[DD-PBE0 on HSE06 geometries] wurtzite AlN (space group P63mc), C on N's site next to Ti on Al's site, charge -1, spin 1/2, about Cs symmetry, nucleus: N with 3 Al at 1.85 to 1.86 Å and 1 Ti at 2.10 Å, 2.1 Å from the atom with the most spin: ¹⁴N isotropic hyperfine coupling constant = -3.26 MHz, axial part b of the ¹⁴N hyperfine interaction (A∥ = a_iso + 2b) = 1.43 MHz, ¹⁴N NQCC = 0.37 MHz, spin density integrated over the atom's Voronoi cell = 0.037 electrons